First-principles data

HSE06+D3(BJ) gives TiPtSe2Te2 (P3m1, No. 156) (remark: doubtful: it includes the strain energy of another functional's geometry) a formation enthalpy of -0.70 eV atom⁻¹.
DFT (r2SCAN) predicts that TiRhAgAl (I-4m2, No. 119) has a formation enthalpy of -0.36 eV atom⁻¹.
AM05 predicts that BaHg4Sb2 (C2/m, No. 12) (remark: doubtful: it includes the strain energy of another functional's geometry) has a formation enthalpy of -0.30 eV atom⁻¹.
GAM gives Y8FeSb3Te4 (R-3m, No. 166) (remark: doubtful: it includes the strain energy of another functional's geometry) a formation enthalpy of -0.49 eV atom⁻¹.
rSCAN gives AuGaSe2 (P42/m, No. 84) a formation enthalpy of -0.44 eV atom⁻¹.
r2SCAN+rVV10 predicts that Ca2In (I4/mmm, No. 139) (remark: doubtful: it includes the strain energy of another functional's geometry) has a formation enthalpy of -0.40 eV atom⁻¹.
rVV10 predicts that C16H16N2S4 (P-1, No. 2) has a formation enthalpy of -0.06 eV atom⁻¹.
PET-OMat-S+D3(BJ) (machine-learned potential) predicts that KRb3Li4Te4 (P-1, No. 2) has a formation enthalpy of -1.10 eV atom⁻¹.